Computed values

Calculations on the (01-15) surface of delafossite CuScO2 (space group R-3m) (ending in half a plane of Cu over ScO2, from the bulk band edges) with HSE06 hybrid DFT yield an ionization energy of 5.2 eV.

Calculations on a B_{i} center in cassiterite (SnO2) with r2SCAN with HSE06 band edges (remark: further charges may be stable) yield a transition level above valence band (+3/+2) of 2.62 eV, a transition level below conduction band (+3/+2) of 0.22 eV, a transition level below conduction band (+2/+1) of 0.10 eV and a transition level below conduction band (+1/0) of 0.02 eV.

With r2SCAN meta-GGA, we obtain for the (011) surface of Dy-Zn compound DyZn2 (space group Imma) (top layer DyZn, then Zn) a work function of 3.4 eV.

Calculations on interstitial P in alpha-Si3N4 (space group P31c) with DD-RSH-CAM (remark: further charges may be stable) yield a zero phonon line (electron capture at charge +1) of 4.14 eV, a relaxation energy (electron capture at charge +1) of 2.04 eV, a mean phonon energy (electron capture at charge +1) of 58 meV, a lower bound on the Huang Rhys factor (electron capture at charge +1) of 35.3, a classical barrier to nonradiative capture (electron capture at charge +1) of 0.54 eV and an emission peak if radiative (electron capture at charge +1) of 2.10 eV.

Calculations on the (110) surface of Ca-Ir-Ga compound Ca4IrGa (space group C2/c) (top layer CaGa, then Ca) with r2SCAN meta-GGA yield a work function of 3.2 eV.

With r2SCAN with HSE06 band edges, we obtain for a Dy_{Y} center in YCN2F (space group P2_1/m) (in equilibrium with the phases into which the crystal would decompose) a formation energy with Fermi level at valence band top (charge 0) of 0.17 eV.

With r2SCAN meta-GGA, we obtain for the (10-10) surface of cerium palladium arsenide CePdAs (space group P6_3/mmc) (top layer PdAs, then 2 Ce) a moment within spheres of topmost atoms (Ce) of 1.00 μB.

Calculations on a F_{Se} center in CdCuAgSiSe4 (space group I-4) (in the growth that favours it most) with r2SCAN with HSE06 band edges yield a formation energy with Fermi level in mid gap of 1.26 eV.

Calculations on the (11-20) surface of YbHgSn (space group P63mc) (ending in YbHgSn over YbHgSn) with r2SCAN meta-GGA yield a tensile surface stress averaged over directions of 1.4 N/m.

With HSE06 hybrid DFT, we obtain for F_{O}-V_{Hf} in hafnium oxide HfO2 (space group Pca2_1) (remark: the host may rearrange around F_O–v_Hf(0); F_O–v_Hf can rearrange into a lower defect; the host may rearrange around v_Hf(-1); v_Hf can rearrange into a lower defect) a binding energy (positive if they attract) (F_O(+1) + v_Hf(-1) → F_O–v_Hf(0)) of 1.04 eV.

With r2SCAN meta-GGA, we obtain for O_{i} diffusion in WC-type TaN (remark: In r2SCAN a form with the displaced host atom further from the guest, or the host further rearranged, lies up to 2.0 eV below the lowest compact form) a migration barrier (along [0 0 1]) of 4.17 eV and a upper bound on the migration barrier (in all three dimensions) of 5.05 eV.

With r2SCAN meta-GGA, we obtain for a self-trapped hole in hafnium zirconium oxide Hf3ZrO8 (space group P-1) a trapping energy of 0.39 eV, a level above valence band of 1.28 eV and a distortion energy of 0.89 eV.

With HSE06 hybrid DFT, we obtain for the (10-1) surface of barium yttrium silver selenide BaYAgSe3 (space group P2_1/m) (top layer Ba, then Se, from the bulk band edges) an electron affinity of 1.5 eV.

Calculations on a H_{i} center in magnesium cadmium telluride MgCdTe2 (space group Pmc2_1) (in the growth that favours it most) with r2SCAN+rVV10 with HSE06 band edges yield a formation energy with Fermi level in mid gap of 2.07 eV.

Calculations on a V_{Sn} center in langasite-type SnGa5La3O14 (in the growth that favours it most) with r2SCAN with HSE06 band edges (remark: By its imaginary polar vibration the perfect crystal would distort at 0 K, and these numbers are for the undistorted form) yield a formation energy with Fermi level in mid gap of 3.88 eV.

With HSE06 hybrid DFT, we obtain for the (100) surface of Ca5Si2O11C (space group P2_1/c) (top layer O, then C, from the bulk band edges) an ionization energy of 7.4 eV.

Calculations on a random alloy of Pb0.867Sn0.133Se (space group Fm-3m) with r2SCAN+rVV10 yield a formation energy of -0.6 eV per atom.

Calculations on N on O's site next to N on O's site in ZrSiO4 (space group I41/amd) with HSE06 hybrid DFT yield a metastable transition level above valence band (+2/+1) of 1.72 eV, a metastable transition level below conduction band (+2/+1) of 4.73 eV, a metastable transition level above valence band (0/-1) of 3.78 eV, a metastable transition level below conduction band (0/-1) of 2.67 eV, a metastable transition level above valence band (-1/-2) of 2.93 eV and a metastable transition level below conduction band (-1/-2) of 3.52 eV.

With r2SCAN meta-GGA, we obtain for the (20-1) surface of nickel cobalt selenide Ni2CoSe4 (space group C2/m) (top layer Se, then Ni) a work function of 5.2 eV.

Calculations on a V_{Cl} center in rubidium cadmium chloride RbCdCl3 (space group Pnma) (site 4c at 0.33 0.25 0.5) with DD-RSH-CAM yield a transition level above valence band (+1/-1) of 5.11 eV and a transition level below conduction band (+1/-1) of 1.94 eV.

Calculations on a Si_{V} center in aluminum vanadium oxide AlV3O9 (space group C2/c) (site 4e at 0 0.49 0.25) with r2SCAN with HSE06 band edges (remark: further charges may be stable) yield a transition level above valence band (0/-1) of 1.77 eV and a transition level below conduction band (0/-1) of 2.12 eV.

Calculations on Al on Si's site in BeAl2SiN4 (space group I-42m) (in the growth that favours it most) with r2SCAN with HSE06 band edges (remark: further charges may be stable) yield a formation energy with Fermi level in mid gap of 1.20 eV.

With RPA+ on HSE06's orbitals, we obtain for Co migration by the interstitial mechanism in CaF2 (fluorite-type, charge +1, unpaired electrons: 2) (remark: r2SCAN's value in the smaller cell, where this and the later corrections are taken, differs from the larger cell's by 0.27 eV; this method missed its lab check) a migration barrier (in all three dimensions) of 1.86 eV.

With r2SCAN+rVV10, we obtain for the (010) surface of Cs3AlTe3 (space group P21/c) (ending in Cs over Te) an outer atoms move out from slab middle (Cs) of -0.13 Å.